Relaxed structures from a DFT study of these cases:
- bulk polar (Pca21) HfO2; stress-free
- bulk fcc Ir; stress-free
- a shorted capacitor of polar (Pca21) HfO2 (001) between Ir(110) electrodes; 8 cation planes thick, fcc Ir strained to fit the film, abrupt single-domain model

They can include metastable forms, forms that only their symmetry keeps from distorting, and reference structures, such as a clean host or a free molecule. Many lattices were held, and may come from another functional. Learned potentials proposed many of the starting structures, and made any amorphous part.

A periodic stack of film and electrode (48 Hf, 56 Ir and 96 O atoms), relaxed in r2SCAN+rVV10 with its third lattice vector free:
200
Lattice="5.2214 0 0 0 15.0354 0 0.6253 4.0584 31.0912" pbc="T T T"
Hf 2.373 2.591 0.074
Hf 4.979 4.768 0.094
Hf 2.365 7.649 0.097
Hf 4.978 9.848 0.055
O 3.285 0.846 0.625
O 0.683 11.579 0.64
O 0.645 1.522 0.685
O 3.24 5.873 0.669
O 0.629 6.546 0.673
O 3.261 10.909 0.708
O 3.947 13.51 1.171
O 1.331 13.955 1.177
O 3.91 3.475 1.335
O 1.303 3.905 1.332
O 3.916 8.525 1.324
O 1.298 8.955 1.329
Hf 0.126 12.561 2.466
Hf 2.735 14.901 2.461
Hf 0.128 2.505 2.56
Hf 2.728 4.892 2.555
Hf 0.115 7.54 2.55
Hf 2.739 9.921 2.559
O 4.476 0.814 3.189
O 1.896 1.564 3.186
O 4.494 5.829 3.205
O 1.883 6.603 3.203
O 4.502 10.867 3.202
O 1.862 11.61 3.199
O 3.783 13.518 3.725
O 1.174 13.945 3.728
O 3.797 3.497 3.804
O 1.188 3.91 3.803
O 3.797 8.518 3.804
O 1.183 8.93 3.805
Hf 2.383 12.581 5.024
Hf 4.993 14.88 5.022
Hf 2.392 2.54 5.056
Hf 4.998 4.859 5.065
Hf 2.387 7.569 5.066
Hf 5.001 9.886 5.059
O 3.241 0.819 5.706
O 0.617 1.571 5.685
O 3.23 5.835 5.705
O 0.621 6.593 5.708
O 3.231 10.859 5.702
O 0.635 11.603 5.716
O 3.931 3.492 6.308
O 1.322 3.909 6.307
O 3.933 8.517 6.312
O 1.322 8.935 6.313
O 3.935 13.513 6.278
O 1.324 13.946 6.282
Hf 5.342 2.534 7.561
Hf 2.73 4.868 7.565
Hf 5.342 7.557 7.567
Hf 2.733 9.891 7.569
Hf 5.348 12.571 7.556
Hf 2.739 14.889 7.555
O 1.891 1.576 8.199
O 4.499 5.83 8.205
O 1.888 6.598 8.21
O 4.5 10.852 8.219
O 1.879 11.603 8.238
O 4.5 15.845 8.214
O 3.797 3.49 8.808
O 1.184 3.914 8.811
O 3.797 8.511 8.824
O 1.188 8.935 8.82
O 3.799 13.511 8.814
O 1.19 13.94 8.823
Hf 2.384 2.544 10.067
Hf 4.99 4.87 10.07
Hf 2.38 7.554 10.073
Hf 4.999 9.878 10.077
Hf 2.388 12.574 10.089
Hf 4.996 14.886 10.08
O 0.608 1.592 10.69
O 3.206 5.814 10.678
O 0.601 6.614 10.697
O 3.23 10.835 10.713
O 3.217 15.836 10.704
O 0.626 11.595 10.766
O 3.917 3.485 11.314
O 1.312 3.928 11.317
O 3.931 8.503 11.348
O 1.305 8.931 11.337
O 3.939 13.504 11.342
O 1.321 13.943 11.361
Hf 5.353 2.561 12.559
Hf 2.733 4.888 12.567
Hf 5.359 7.531 12.595
Hf 2.732 9.866 12.559
Hf 5.363 12.565 12.614
Hf 2.749 14.928 12.585
O 4.55 5.758 13.076
O 1.929 6.65 13.149
O 4.562 15.816 13.139
O 4.487 10.822 13.246
O 1.962 11.637 13.216
O 1.921 16.684 13.15
O 3.821 3.472 13.838
O 1.202 3.961 13.831
O 3.775 8.498 13.893
O 1.231 8.955 13.867
O 3.846 13.512 13.854
O 1.237 13.986 13.9
Hf 4.957 4.891 15.028
Hf 4.986 9.785 15.045
Hf 2.337 2.647 15.085
Hf 2.388 12.63 15.077
Hf 4.989 15.002 15.059
Hf 2.314 7.523 15.17
O 3.115 5.699 15.393
O 0.397 6.77 15.416
O 0.68 11.586 15.43
O 3.114 15.852 15.439
O 0.533 16.769 15.573
O 3.575 11.083 16.126
O 3.816 13.664 16.337
O 3.827 3.51 16.424
O 1.186 4.063 16.39
O 3.867 8.553 16.443
O 1.218 9.079 16.436
O 1.171 13.905 16.469
Hf 5.056 12.3 17.186
O 2.032 6.881 17.371
Hf 2.67 15.094 17.373
Hf 2.692 5.017 17.473
Hf 5.326 2.702 17.638
Hf 5.347 7.519 17.561
Hf 2.723 9.786 17.723
O 1.574 11.451 17.782
O 4.518 15.899 17.759
O 1.968 16.994 17.792
O 4.575 5.682 17.923
Ir 4.205 11.51 19.601
Ir 1.749 16.023 19.637
Ir 4.357 4.551 19.81
Ir 1.557 11.669 19.79
Ir 2.97 13.707 19.827
Ir 1.618 8.465 19.916
Ir 4.235 8.536 19.866
Ir 4.376 15.958 19.882
Ir 1.715 4.57 19.957
Ir 5.237 13.718 20.962
Ir 2.97 6.567 21.144
O 1.745 14.771 21.144
Ir 5.592 6.501 21.201
Ir 3.015 17.761 21.251
Ir 5.644 17.767 21.277
Ir 5.525 10.169 21.427
Ir 2.91 10.179 21.473
Ir 1.613 12.161 22.536
Ir 4.328 15.764 22.525
Ir 4.29 4.639 22.632
Ir 1.685 4.63 22.719
Ir 4.223 12.117 22.742
Ir 1.648 8.287 22.777
Ir 4.258 8.295 22.756
Ir 1.713 15.872 22.835
Ir 2.975 13.965 24.028
Ir 5.591 13.957 24.042
Ir 3.003 17.738 24.022
Ir 5.582 17.739 24.022
Ir 2.975 6.445 24.131
Ir 5.575 6.443 24.133
Ir 2.947 10.249 24.132
Ir 5.568 10.264 24.122
Ir 4.28 15.848 25.411
Ir 1.665 4.537 25.467
Ir 4.277 4.545 25.484
Ir 1.659 8.307 25.533
Ir 4.275 8.326 25.523
Ir 1.667 12.196 25.53
Ir 4.274 12.2 25.538
Ir 1.666 15.843 25.468
Ir 2.979 17.69 26.825
Ir 5.581 17.7 26.837
Ir 2.962 10.227 26.857
Ir 5.577 10.265 26.875
Ir 2.971 6.345 27.035
Ir 5.581 6.355 26.992
Ir 2.975 14.162 27.092
Ir 5.577 14.152 27.107
Ir 1.664 8.396 28.141
Ir 4.274 8.392 28.146
Ir 1.668 12.095 28.157
Ir 4.276 12.084 28.159
Ir 1.675 4.44 28.318
Ir 4.264 4.437 28.294
Ir 1.663 16.016 28.408
Ir 4.287 16.011 28.448
O 1.643 17.769 29.692
O 4.25 17.856 29.69
O 4.278 7.704 29.991
O 1.675 7.764 29.998
O 1.655 12.808 29.989
O 4.275 12.773 29.99
Hf 3.025 16.663 31.014
Hf 5.634 18.911 31.012
